{"formula": "digallium pentatelluride", "sg": "Cmc2_1, #36", "case": "sheet, 2L", "xc": "PET-OMat-S+D3(BJ) (machine-learned potential)", "cleavage energy [J/m2]": 0.37}